cubic SrTiO3 (Pm-3m) with Sn at 12.5% of the Ti positions and a dopant density of 2.1 × 10²¹ /cm³, without spin-orbit coupling, periodic arrangement of neutral dopant atoms, undoped bulk r2SCAN cell dimensions
functional: TASK on r2SCAN geometries
remark: not checked against measurements; forms that distort the whole host were lower
number of free carriers per dopant atom in the host bands: 0.00

V-substituted 3C-SiC (F-43m, 1.56% of the Si sublattice, dopant concentration 7.6×10²⁰ cm⁻³), non-SOC calculation, ordered array of charge-neutral dopants, undoped r2SCAN cell parameters, dopant point group -42m
functional: TASK on r2SCAN geometries
remark: not checked against measurements; another form is close in energy, and other methods may prefer it; one dopant per cell can't show mixed charge states
number of free carriers per dopant atom in the host bands: 0.00